TM run on delta-Al3Pd2 finished: electronic DOS in a window of about ±0.4 eV centered on the Fermi energy = 0.255 states/eV per atom
GGA-PBEsol run on Au5Cr in Cmmm, No. 65 (remark: doubtful: it relaxed to a cell whose proportions differ from the given one's by over 8%) finished: electronic DOS in a window of about ±0.4 eV centered on the Fermi energy = 0.421 states/eV per atom, largest local magnetic moment (spin contribution) = 3.649 μB
GGA-PBEsol run on In2BiSbTe4 in P2/m, Se substituting for Te (next to 2 Bi, 3 In and 1 Sb), 1 in 16 (remark: doubtful) finished: substitution energy = -0.23 eV
vdW-DF-C09 run on Pt2PdCoSe6 in R-3, No. 148 finished: cell volume per atom = 19.7 Å3/atom
r²SCAN run on scheelite-type sodium rhenate(VII), (001) facet, 11.5 Å slab finished: EA = 4.60 eV
r2SCAN+rVV10 run on LaFeIn5 in P4/mmm, Hg substituting for In (12-fold site), 1 in 20 (remark: not the ground state) finished: substitution energy = 0.13 eV
r2SCAN+D3(BJ) run on titanium(II) telluride in P4/nmm, No. 129, neutral interstitial C atom, 32 atoms per supercell finished: largest displacement of a host atom = 0.729 angstrom
r2SCAN+SOC run on W2B in I4/mcm, Se substituting for B, 1 in 8 finished: substitution energy = 4.47 eV
MS0 run on Fr4TlBr5 in I4, (110) surface, 16.0 Å film finished: IP = 5.03 eV
r2SCAN+SOC run on AuPtScMg(110) surface in F-43m, No. 216, 9.2 Å slab finished: WF = 3.94 eV
GGA-PBEsol run on CuRbH2 in Fd-3m, No. 227 finished: cell volume per atom = 14.4 Å3/atom
r²SCAN run on InCu in I4/m, No. 87, neutral interstitial He atom, 24 atoms per supercell finished: largest displacement of a host atom = 0.077 angstrom
rev-vdW-DF2 run on PdLaSb2, (100) film, roughly 9 Å in thickness, outermost Sb sites occupied by As finished: electronic DOS in a window of about ±0.2 eV centered on the Fermi energy = 0.577 states/eV per atom
optB88-vdW run on La8AsSe4S3 in R-3m, No. 166 finished: electronic DOS in a window of about ±0.4 eV centered on the Fermi energy = 0.453 states/eV per atom
BLYP run on A15 Mo3Ge in Pm-3n, W substituting for Mo, 1 in 24 (remark: doubtful: it includes the strain energy of another functional's geometry) finished: substitution energy = 0.40 eV
GGA-PBEsol run on AlGa2As2P in F222, No. 22 (remark: doubtful: the cell and its end members may not have kept one structure) finished: E_mix (ref. Ga2AlAs3 and Ga2AlP3, both F222) = 13.13 meV/atom
SevenNet-0 (machine-learned potential) run on InMg3O in Pm-3m, No. 221 finished: shear modulus (VRH average) = 32.69 GPa, VRH-averaged elastic modulus E = 79.78 GPa, elastic stiffness constant C11 = 92.66 GPa, elastic stiffness constant C12 = 24.93 GPa, elastic stiffness constant C44 = 31.94 GPa, frequency of the highest optical mode at Γ in the computed cell = 282.5 cm⁻¹
r²SCAN run on RuLaK2O6 in Fm-3m, No. 225, neutral missing O atom, 30 atoms per supercell finished: electronic DOS in a window of about ±0.4 eV centered on the Fermi energy = 0.567 states/eV per atom
HISS run on Pt5NiGeSi2 in Amm2, (010) surface, 5.8 Å film finished: electronic DOS in a window of about ±0.2 eV centered on the Fermi energy = 0.299 states/eV per atom
HSE12s run on ErPd2Si2 in I4/mmm finished: computed electronic band gap = 0.00 eV
vdW-DF3-opt2 run on Bi2Sr4O in P2_1/m, No. 11, neutral missing Sr atom (site 3 of 3), 28 atoms per supercell finished: computed maximum bandgap in the neighbourhood of the Fermi energy = 0.258 eV, computed energy gap between occupied and unoccupied states = 0.258 eV
r²SCAN run on dinickel orthosilicate in Fd-3m, No. 227, Na atom occupying a Ni lattice site, 1 out of 16 (remark: doubtful: the moment doesn't fit the electron count, so bands are partly filled on this k-mesh) finished: total spin moment per cell = 29.1 μB, largest local magnetic moment (spin contribution) = 1.662 μB
MS1 run on tellurium(IV) oxide(100) surface in Ima2, No. 46, 10.4 Å slab (remark: doubtful: the cells may differ in a second way, such as a distortion that only some of them made, so their differences needn't come from the stated change) finished: surface energy = 0.39 J m⁻²
GGA-PBEsol run on InScY2N4 in Cmmm, No. 65, neutral missing In atom, 32-atom simulation cell, with respect to the elemental phases (remark: doubtful) finished: energy of formation = 4.29 eV